Calculated properties

| Crystal | Case | Method | Remark | Result |
|---|---|---|---|---|
| hydroxylated α-Al2O3(0001), with 15.3 bridging OH per nm² | ordered monolayer of the silanetriol C11H26O3Si (O-H* + R-Si(OH)3 → O-Si(OH)2R* + H2O, R = undecyl) | r²SCAN+rVV10 on rev-vdW-DF2 geometries | not checked against measurements; the silanes aren't cross-linked; a small difference, which magnifies errors | reaction energy ΔE<sub>r</sub> per molecule inserted into the monolayer (from 3.41 to 5.11 molecules/nm², negative if downhill) 0.0 eV |
| amorphous HfO2 with 6.7 OH per nm² | inhibitor layer of 1-hexyne (bound by BuCCH + OH* → C6H9* + H2O), 1.19 nm² cell | HSE06-D3(BJ)//r²SCAN+rVV10 | r2SCAN+rVV10 missed its lab check on layers' densities and losses; one patch of a glass that a learned potential made; the full layer is unfavourable at 200 °C and 100 Pa | reaction energy per additional molecule on increasing the coverage from 4.2 to 5 nm⁻² 0.71 eV; reaction energy per additional molecule on increasing the coverage from 5 to 5.9 nm⁻² 1.04 eV |
| clean tungsten (110) surface | inhibitor layer of butylamine (bound by BuNH2 → C4H10N* + ½ H2), surface cell area 1.48 nm² | RPBE//r²SCAN+rVV10 | r2SCAN+rVV10 missed its lab check on layers' densities and losses; this form may be reached only by further steps | reaction energy per additional molecule on increasing the coverage from 4 to 4.7 nm⁻² 0.22 eV; reaction energy per additional molecule on increasing the coverage from 4.7 to 5.4 nm⁻² 0.40 eV; reaction energy per additional molecule on increasing the coverage from 5.4 to 6.1 nm⁻² 1.66 eV; reaction energy per additional molecule on increasing the coverage from 6.1 to 6.7 nm⁻² 4.08 eV |
| bare Cu(100) | inhibitor layer of (dimethylamino)trimethylsilane (bound by SiMe3(NMe2) → SiC5H14N* + ½ H2), 1.01 nm² cell | RPBE//r²SCAN+rVV10 | r2SCAN+rVV10 missed its lab check on layers' densities and losses; its electronic state is in doubt; the full layer is unfavourable at 200 °C and 100 Pa | reaction energy per additional molecule on increasing the coverage from 2 to 3 nm⁻² 3.11 eV |